First-principles data

| Formula | Functional | Hirshfeld charge of Cu in the first product [e] | new N–H bond length in the second product [Å] | Second-product Mayer bond order for the newly created N–H bond | Hirshfeld charge on N in the second product [e] |
|---|---|---|---|---|---|
| gas-phase abstraction Cu(P(CH3)3)Cp + NH2 → Cu(P(CH2)(CH3)2)Cp + NH3 | ωB97X-D3(BJ) | 0.28 | 1.01 | 1.00 | -0.33 |